Simulation summary

formula, space group, system, theory, result
cubic Sn3Mg5P6Te2, "I-43m, no. 217", -, r²SCAN+rVV10, compression modulus 57 GPa
orthorhombic GaRhNi8, "Cmmm, no. 65", -, r²SCAN, total magnetic moment per atom 0.58 μB per atom
monoclinic Al3ScCaO7, "P21/c, no. 14", -, HSE, theoretical smallest direct gap 5.84 eV; D_calc 2.84 g/cc; energy relative to competing phases 43 meV per atom
monoclinic Cd2Tl6Br3Cl7, "Cm, no. 8", (010) facet, r²SCAN+rVV10, ionization potential (IP) 6.28 eV